Simulation summary

Calculations on the (001) surface of YCo2In (Pmma) (14.1 Å film) with HISS yield a density of states within about 0.2 eV of the Fermi energy of 0.316 states/eV per atom, a spin polarisation in the vicinity of the Fermi level of 15.34 % and a largest atomic spin magnetic moment of 2.123 μB. Calculations on the (100) surface of In2ZnAg4 (No. 12) (film thickness 17.4 Å) with r2SCAN yield a density of states within about 0.2 eV of the Fermi energy of 0.305 states/eV per atom. With SG4, we obtain for the (110) surface of GaAu (No. 62) (film thickness 9.3 Å) (remark: doubtful) a density of states within about 0.2 eV of the Fermi energy of 0.289 states/eV per atom. With PBEsol, we obtain for the (110) surface of Al5NiCoRu3 (No. 99) (film thickness 4.2 Å) a density of states within about 0.2 eV of the Fermi energy of 1.102 states/eV per atom, a spin polarisation in the vicinity of the Fermi level of -22.06 % and a largest atomic spin magnetic moment of 1.130 μB. Calculations on the (11-20) surface of NbCoGe (P63mc) (8.0 Å film) with r2SCAN yield a density of states within about 0.2 eV of the Fermi energy of 0.753 states/eV per atom. Calculations on Mo2As3 (No. 11) with HSE06 yield a density of states within about 0.2 eV of the Fermi energy of 0.277 states/eV per atom. With HSE06, we obtain for the (10-10) surface of Cu2RhSc3 (No. 164) (film thickness 7.8 Å) a density of states within about 0.2 eV of the Fermi energy of 0.651 states/eV per atom. Calculations on the (100) surface of La3B2N4 (Immm) (3.6 Å film) with HSEsol+SOC yield a density of states within about 0.2 eV of the Fermi energy of 0.387 states/eV per atom. Calculations on the (010) surface of Al5Co4Si (No. 12) (film thickness 5.9 Å) with HSE06 yield a density of states within about 0.2 eV of the Fermi energy of 0.478 states/eV per atom. Calculations on the (100) surface of InBaAs (No. 62) (film thickness 7.8 Å) with r²SCAN+SOC (remark: doubtful) yield a density of states within about 0.2 eV of the Fermi energy of 0.373 states/eV per atom. With HSE06, we obtain for the (101) surface of Ru5TiSi4 (No. 123) (film thickness 11.5 Å) a density of states within about 0.2 eV of the Fermi energy of 0.278 states/eV per atom. With r2SCAN, we obtain for the (100) surface of D1a Cu4Ti (film thickness 8.7 Å) a density of states within about 0.2 eV of the Fermi energy of 0.601 states/eV per atom. With r2SCAN, we obtain for the (110) surface of Au4Si (No. 121) (film thickness 12.0 Å) a density of states within about 0.2 eV of the Fermi energy of 0.150 states/eV per atom. With HSE06, we obtain for the (100) surface of Al3Ca2 (No. 43) (film thickness 5.1 Å) a density of states within about 0.2 eV of the Fermi energy of 0.422 states/eV per atom. Calculations on MgLa2Y (C2/m) with PBEsol (remark: doubtful: it relaxed to a cell whose proportions differ from the given one's by over 8%) yield a density of states within about 0.2 eV of the Fermi energy of 1.195 states/eV per atom, an isotropic shear modulus μ (Hill approximation) of 21.11 GPa, a Young's modulus (Voigt–Reuss–Hill average) of 52.53 GPa, a C11 of 58.17 GPa, a C12 of 14.48 GPa and a C13 of 29.69 GPa. With HSE06, we obtain for a (110) film of LaYRuCu (about 7 Å thick, with Ni for the outermost Cu) (remark: doubtful) a density of states within about 0.2 eV of the Fermi energy of 0.445 states/eV per atom.